{"formula": "SrPbZr₂O₆", "sg": "Pmm2", "case": "constrained to the CaPbZr₂O₆ lattice", "xc": "r²SCAN+rVV10", "remark": "doubtful", "harmonic average of the effective mass of holes over crystal directions [m_e]": 2.488}